formula, case, method, remark, result
monoclinic (P21/c) Hf0.5Zr0.5O2 with Lu on 6.25% of the cation sites and compensating vacancies on 1.56% of the O sites, "clamped to the polar phase's (001) plane at +2% biaxial strain, in its own lowest orientation, one quasi-random Hf15Zr15Lu2O63 cell", HSE06 on r²SCAN+rVV10 geometries, not checked against measurements, energy above the polar Pca2_1 film -88.6 meV per formula unit
first intermediate species in the mechanism by which NH2O⁻ splits the Si–Ge linkage of SiH(OH)2–GeH3 (a molecular cluster model of SiGe) in water, "3 further explicit waters, etchant at 1 mol/L, associative path; at this point: adduct", B3LYP-D4/C-PCM, -, interatomic distance r(Si-Ge) for the bond to the departing group 2.426 Å
silicon-I, "complex formed by the Si self-interstitial and Bi at a substitutional site (Si_i–Bi_Si), spin state with total moment 0 μB for defect charge +1 and 1 μB for defect charge 0, metastable form of the defect at charge 0", HSE, -, donor level (1+/0) above Ev 0.96 eV; donor level (1+/0) below Ec 0.18 eV
Q³ α-cristobalite SiO2(101) surface (4.9 SiOH nm⁻²), "band of the O-H stretch of OH bonded to Hf and Si (one mode per cell) at the reacting site after the step O-Hf(NEtMe)(OH)2* + H2O → O-Hf(OH)3* + HNEtMe (earlier: Hf(NEtMe)4 binds at O-H and loses NEtMe as HNEtMe, then H2O replaces the grafted group's NEtMe with OH, releasing HNEtMe (twice)), in-plane cell area of 1.6 nm²", r²SCAN+rVV10, not checked against measurements; the product may have lower forms, surface-normal component of the infrared intensity per cell 13 km/mol